* In4AlP5 (indium aluminum phosphide) (R3m): DFT (PBEsol) E_f -0.26 eV per atom
* Ge10 Pb1 Si1 (P1): SCAN mixing energy relative to PbGe5 and SiGe5 in the P21 structure 16.42 meV per atom
* ScGaIn2O6 (scandium gallium indium oxide) (R3): DFT (PBEsol) mixing energy relative to ScInO3 and GaInO3 in the R3c structure 3.065 meV per atom
* C1 N1 Nb2(11-20) (P3m1), slab thickness = 9.8 Å: DFT (PBEsol) mean nearest-neighbour distance 2.009 Å, separation of the film's two opposite outermost atomic planes 8.230 Å, smallest interatomic separation 1.965 Å
* HfTiO4 (hafnium titanium oxide) (P2/c), Bi replacing Ti, 25% Bi doping: DFT (LDA) total spin moment ms of the cell 0.943 Bohr magnetons, highest spin magnetic moment among all atomic sites 0.181 Bohr magnetons
* cubic CsO4Cl(001) (F-43m), slab thickness = 16.2 Å: DFT (LDA) valence band maximum below the vacuum level 7.30 eV
* Re1 S1 Te1(001) (F-43m), slab thickness = 15.3 Å: BLYP workfunction 4.42 eV
* Bi1 Sb1 Se1 Te2(010) (Cm), slab thickness = 8.5 Å: WC (remark: doubtful: it includes the strain energy of another functional's geometry) surface formation energy 0.49 J/m²
* α-quartz SiO2(0001), slab thickness = 9.1 Å: DFT (PBE) E_vac − E_CBM 4.56 eV [experiment: SiO2 (phase not stated): electron affinity 0.9 eV]
* Li3YBi2 (P-3m1), (10-10) surface, 4.0 Å film: DFT (PBE) surface formation energy 0.79 J/m²
* HfZrN2 (hafnium zirconium nitride) (P4/mmm): LDA (VWN) N(E) within ~0.2 eV of EF 0.311 states/eV per atom, mean Fermi velocity ⟨vF⟩ 10.22 10⁵ m/s
* Na2CdSi (F-43m), (110) surface, 7.4 Å film: DFT (PBEsol) workfunction 2.72 eV
* Co1 Ge1 Ru1 Si1(100) (P2_1), slab thickness = 13.9 Å: DFT (PBEsol) surface formation energy 1.86 J/m²
* Hf1 Se1 Te1 (P3m1), ultrathin sheet, N = 2 layers: rev-vdW-DF2 cleavage energy 0.37 J/m²
* B3 MgO(110), slab thickness = 8.2 Å: r2SCAN+D4 (remark: doubtful: it includes the strain energy of another functional's geometry) surface formation energy 1.55 J/m² [experiment: MgO (phase not stated): surface energy 1.2 J/m² (single crystal, 77 K, approximate mean effective surface energy to initiate cleavage, pre-cracked and tested at -196 C, double-cantilever beam cleavage)]
* In2SeS (R3m), sheet, 1 layer: DFT (LDA) (remark: doubtful: it includes the strain energy of another functional's geometry) E_f -0.49 eV per atom
* Al1 Fe1 P2 S6, ultrathin sheet: LAK (remark: doubtful: it includes the strain energy of another functional's geometry) E_f -0.47 eV per atom
* Mn-Bi compound MnBi (P6_3/mmc), (11-20) slab, slab thickness = 8.3 Å: DFT (PBEsol) net magnetization 1.70 Bohr magnetons per atom
* EuZn2P2 (P-3m1), (11-20) surface, 4.0 Å film: DFT (PBEsol) highest spin magnetic moment among all atomic sites 6.745 Bohr magnetons
* Hf4CN3 (Cmmm), neutral N vacancy (site 1 of 2), 32-atom cell, from the pure elements: rev-vdW-DF2 (remark: doubtful: it includes the strain energy of another functional's geometry) energy of formation 3.65 eV
* CrSe (P63/mmc), (11-20) surface, 5.5 Å film: DFT (PBE) (remark: not the ground state) net magnetization 1.84 Bohr magnetons per atom
* Ga2ScN3 (gallium scandium nitride) (P6_3mc), neutral vacant Ga site (site 1 of 2), supercell of 48 atoms: r2SCAN+D3(BJ)-ATM total spin moment ms of the cell 3 Bohr magnetons, highest spin magnetic moment among all atomic sites 0.632 Bohr magnetons
* NiO (nickel oxide) (R-3m), Li replacing Ni, 1-in-14 replacement: DFT (PBEsol) highest spin magnetic moment among all atomic sites 1.257 Bohr magnetons
* c-Si(111), H-capped slab of thickness 18.9 Å: HSEsol E_vac − E_CBM 3.70 eV